DFT results

HSE06 predicts that substitutional Hf on the In site (Hf_{In}) (site 1 of 2) in InAlSb2 (space group Cm) (doped with 25% hafnium) (remark: doubtful) has a net spin moment of the cell of 0.499 μB and a largest spin moment on one atom of 0.234 μB.

r2SCAN predicts that In3B2AlSb6 (space group P2) has a lattice constant a of 5.993 Å, a lattice constant b of 6.204 Å and a lattice constant c of 9.470 Å.

SevenNet-0 (machine-learned potential) gives AuFeSe2 (space group R3m) (remark: without LO-TO splitting) a highest zone-center phonon of 224 cm-1.

MACE-MPA-0 (machine-learned potential) gives Hf3MoW2N6 (space group P3) a shear modulus (Hill average) of 41.98 GPa, a Young's modulus (Hill average) of 119.3 GPa, a highest zone-centre vibration of the computed cell of 520.1 cm⁻¹, an energy of mixing from HfWN2 and HfMoN2 in the P-6 structure of -3.733 meV/atom and a Poisson's ratio (Hill average) of 0.421.

PBEsol predicts that CdZnO2 (space group R3m) has a bulk modulus of 118 GPa.

PBEsol predicts that NbTiN2 (10-10) (space group P-3m1) (10.1 Å thin film) has a surface energy of 2.03 J/m2.

r²SCAN+D4 gives Zn2CdHg3S3Te3 (space group Cm) (remark: doubtful: it includes the strain energy of another functional's geometry) a formation energy of -0.42 eV/atom.

PBE predicts that B5N2P3 (010) (space group Imm2) (14.8 Å thin film) has a work function of 5.17 eV.